DFT results

Formula	Space group	Case	observed	Theory	Remark	Result
Zr2RhHg	No. 123	-	-	optB86b-vdW	doubtful: it relaxed to a cell whose proportions differ from the given one's by over 8%	N(E) within ~0.2 eV of EF 0.884 states/eV per atom; mean Fermi velocity ⟨vF⟩ 3.325 10⁵ m/s
SrPdP	I41md	-0.5% uniaxial strain along [100]	-	SG4	-	N(E) within ~0.2 eV of EF 0.423 states/eV per atom; strain energy Es 0.176 meV/atom; uniaxial stress σ (positive in tension) -0.473 GPa
HfZrMoCu	No. 216	-	-	r2SCAN+rVV10	-	N(E) within ~0.2 eV of EF 0.668 states/eV per atom; mean Fermi velocity ⟨vF⟩ 4.373 10⁵ m/s
MgAgSe2O6	No. 12	+2.4% axial strain along [100] at fixed cross-section	-	HSE12	-	N(E) within ~0.2 eV of EF 0.141 states/eV per atom; strain energy Es 1.097 meV/atom; uniaxial stress σ (positive in tension) 0.989 GPa
ScAu2Sb	No. 123	-	-	r²SCAN	-	N(E) within ~0.2 eV of EF 0.369 states/eV per atom; mean Fermi velocity ⟨vF⟩ 6.218 10⁵ m/s; isotropically averaged Drude plasma energy 5.086 eV; in-plane Drude plasma frequency 5.230 eV; c-axis unscreened plasma energy 4.787 eV; directionally averaged resistivity–mean free path product 14.66 10⁻¹⁶ Ω m²
CaAg4P2	No. 65	P = 5 GPa	-	SOGGA	-	N(E) within ~0.2 eV of EF 0.236 states/eV per atom
TiV2Ru	F-43m	at 9 GPa	-	PBEsol	-	N(E) within ~0.2 eV of EF 1.062 states/eV per atom; mean Fermi velocity ⟨vF⟩ 4.050 10⁵ m/s
Hf2ZrMoC4	No. 47	-	-	HSE06	doubtful: the average over energy may be far from the value at the Fermi level itself, and can even change the other way	N(E) within ~0.2 eV of EF 0.293 states/eV per atom
2Ha-TaSe2	-	+1.6% axial strain in the [1-100] direction	-	HSE06+D3(BJ)	-	N(E) within ~0.2 eV of EF 0.639 states/eV per atom; strain energy Es 2.552 meV/atom; uniaxial stress σ (positive in tension) 2.554 GPa
HfPtAuCu	No. 119	-	-	HSE06	-	N(E) within ~0.2 eV of EF 0.288 states/eV per atom; mean Fermi velocity ⟨vF⟩ 3.473 10⁵ m/s
Hf2WAl3	No. 166	+3% axial strain along [0001] at fixed cross-section	-	AM05	-	N(E) within ~0.2 eV of EF 0.661 states/eV per atom; strain energy Es 12.83 meV/atom; uniaxial stress σ (positive in tension) 7.875 GPa
CrGe2	No. 139	-	-	LDA	-	N(E) within ~0.2 eV of EF 0.212 states/eV per atom; mean Fermi velocity ⟨vF⟩ 2.297 10⁵ m/s; Voigt–Reuss–Hill shear modulus 132.0 GPa; Hill Young's modulus EH 313.5 GPa; single-crystal elastic constant C11 309.5 GPa; single-crystal elastic constant C12 105.9 GPa
MgRhPdZn	No. 216	-	-	r²SCAN	-	N(E) within ~0.2 eV of EF 0.294 states/eV per atom; mean Fermi velocity ⟨vF⟩ 6.938 10⁵ m/s; isotropically averaged Drude plasma energy 5.524 eV; directionally averaged resistivity–mean free path product 14.03 10⁻¹⁶ Ω m²
MnRhPtAl	No. 216	cell parameters taken from MnCoPtAl	-	r²SCAN	-	N(E) within ~0.2 eV of EF 0.276 states/eV per atom; mean Fermi velocity ⟨vF⟩ 6.846 10⁵ m/s; spin polarization near the Fermi level 33.81 %; largest local spin magnetic moment μ_spin 3.939 μB
Pt2Se3Te	No. 156	P = 2 GPa	-	LDA	-	N(E) within ~0.2 eV of EF 0.309 states/eV per atom
Sc4P3Se	Pm-3m	-	-	LDA	-	N(E) within ~0.2 eV of EF 0.204 states/eV per atom; Voigt–Reuss–Hill shear modulus 72.27 GPa; Hill Young's modulus EH 177.9 GPa; single-crystal elastic constant C11 258.6 GPa; single-crystal elastic constant C12 35.72 GPa; single-crystal elastic constant C44 53.71 GPa
SrIrGe2	No. 166	(0001) biaxial strain, ε = +2.25%	-	r²SCAN	-	N(E) within ~0.2 eV of EF 0.648 states/eV per atom; mean Fermi velocity ⟨vF⟩ 3.996 10⁵ m/s; strain energy Es 14.89 meV/atom; average in-plane normal stress (+ tensile, − compressive) 5.073 GPa
RbTcF6	No. 225	(110) biaxial strain, ε = +3%	-	PBEsol	doubtful: the average over energy may be far from the value at the Fermi level itself, and can even change the other way	N(E) within ~0.2 eV of EF 2.074 states/eV per atom
Sn2GePb5	No. 6	-	-	PBEsol	-	N(E) within ~0.2 eV of EF 0.215 states/eV per atom
Mn2OSe	No. 122	cell parameters taken from Zn2OSe	-	r²SCAN	-	N(E) within ~0.2 eV of EF 0.094 states/eV per atom; spin polarization near the Fermi level 23.42 %; largest local spin magnetic moment μ_spin 4.100 μB
Ti3S5Te	No. 157	-	-	LDA	-	N(E) within ~0.2 eV of EF 0.309 states/eV per atom
ZrVC2	No. 194	-	-	MGGAC	-	N(E) within ~0.2 eV of EF 0.454 states/eV per atom
Cu2Sb-type MnAlGe	P4/nmm	+1% uniaxial strain along [001]	unstrained MnAlGe (Cu2Sb type, P4/nmm): ordered moment 1.7 μB (for Mn, M(I) site)	PBEsol+SOC	-	N(E) within ~0.2 eV of EF 0.429 states/eV per atom; largest local spin magnetic moment μ_spin 2.161 μB; largest single-atom μ_orb (magnitude) 0.023 μB
La3P2S	No. 164	-	-	r²SCAN	-	N(E) within ~0.2 eV of EF 0.302 states/eV per atom; isotropically averaged Drude plasma energy 3.616 eV; in-plane Drude plasma frequency 3.773 eV; c-axis unscreened plasma energy 3.279 eV; directionally averaged resistivity–mean free path product 25.73 10⁻¹⁶ Ω m²; basal-plane ρλ 23.93 10⁻¹⁶ Ω m²
RbLiZnF6	No. 149	cell parameters taken from RbLiHgF6	-	LDA+U	doubtful: a missing or small moment may come from starting with too little spin, or none	N(E) within ~0.2 eV of EF 2.189 states/eV per atom
AgAl5	No. 47	-	-	HSE06	doubtful: the k-mesh, or the interpolation on it, may be too coarse	N(E) within ~0.2 eV of EF 0.278 states/eV per atom
LaY3Sb2Se2	No. 6	-1.5% (100) biaxial strain, out-of-plane dimension fixed	-	HSE06	-	N(E) within ~0.2 eV of EF 0.316 states/eV per atom; strain energy Es 6.257 meV/atom; average in-plane normal stress (+ tensile, − compressive) -2.489 GPa
LiPtAl2	Fm-3m	-	-	r²SCAN	-	N(E) within ~0.2 eV of EF 0.231 states/eV per atom; mean Fermi velocity ⟨vF⟩ 10.40 10⁵ m/s; isotropically averaged Drude plasma energy 7.159 eV; directionally averaged resistivity–mean free path product 10.69 10⁻¹⁶ Ω m²
PdAl	No. 198	sheared by +0.75% between the [110] and [001] axes	-	MS-PBEl	-	N(E) within ~0.2 eV of EF 0.261 states/eV per atom
In2AsAlSb4	No. 6	-	-	TM	-	N(E) within ~0.2 eV of EF 0.072 states/eV per atom
Ru2Ir3Ag	No. 123	-	-	LDA	-	N(E) within ~0.2 eV of EF 0.798 states/eV per atom
Ta2AsP	No. 44	-	-	PBEsol	-	N(E) within ~0.2 eV of EF 0.134 states/eV per atom; Voigt–Reuss–Hill shear modulus 114.2 GPa; Hill Young's modulus EH 288.8 GPa; isotropically averaged Drude plasma energy 1.534 eV; directionally averaged resistivity–mean free path product 106.1 10⁻¹⁶ Ω m²; Poisson's ratio (Voigt–Reuss–Hill average) 0.265